Crystal & Space group & Case & Theory & Remark & Conduction band minimum below the vacuum level [eV] \\
\hline
MoSeTe & P63mc & sheet, 1 layer & rSCAN & doubtful & 3.55 \\